{"compound": "Sc3NiAu2", "space_group": "P4/mmm", "system": "Pt substituting for Au, 1 in 8", "method": "DFT (r2SCAN)", "substitution energy [eV]": -0.93}
{"compound": "α-SrSiO3", "space_group": "C2/c", "system": "substitutional lutetium impurity at the strontium site (site 2 of 2), 1 in 6", "method": "SevenNet-0+D3(BJ) (machine-learned potential)", "substitution energy [eV]": 0.41}
{"compound": "Ba4As2ClI", "space_group": "P2/m", "system": "substitutional bromine impurity at the chlorine site, 1 in 4", "method": "AM05", "remark": "doubtful: it includes the strain energy of another functional's geometry", "substitution energy [eV]": 0.17}
{"compound": "ilmenite-type CaSnO3", "system": "substitutional barium impurity at the calcium site, 1 in 6", "method": "DFT (r2SCAN)", "remark": "doubtful: two programs disagree under PBEsol", "substitution energy [eV]": 0.91}
{"compound": "Ta5Ga2C3", "space_group": "R-3m", "system": "substitutional lithium impurity at the gallium site, 1 in 8", "method": "PET-OMat-S (machine-learned potential)", "substitution energy [eV]": 1.15}
{"compound": "CaRuCoSi2", "space_group": "I-4m2", "system": "substitutional nickel impurity at the cobalt site, 1 in 5", "method": "SevenNet-0 (machine-learned potential)", "substitution energy [eV]": -0.26}
{"compound": "Na2AcSbTe4", "space_group": "P2/m", "system": "substitutional bismuth impurity at the tellurium site (next to 2 Ac, 3 Na and 1 Sb), 1 in 16", "method": "SCAN+rVV10", "remark": "doubtful: it includes the strain energy of another functional's geometry", "substitution energy [eV]": 2.52}
{"compound": "Ta10Ge5Si", "space_group": "F222", "system": "substitutional vanadium impurity at the tantalum site (4-fold site), 1 in 20", "method": "r2SCAN+D3(BJ)", "substitution energy [eV]": -0.19}